At the rev-vdW-DF2 level, the band of the symmetric N-H stretch of weakly hydrogen-bonded NH2 bonded to Hf and Si (one mode per cell) at the reacting site after the step N-H* + HfCl4 → N-HfCl3* + HCl on (101) facet of SiO₂ (α-cristobalite) terminated by NH₂ at an areal density of 4.9 nm⁻² (in-plane cell area of 1.6 nm²) (remark: one of several forms of this termination; the product may have lower forms) shows a d_avg of the bonds involved in the stretching mode of 1.035 Å.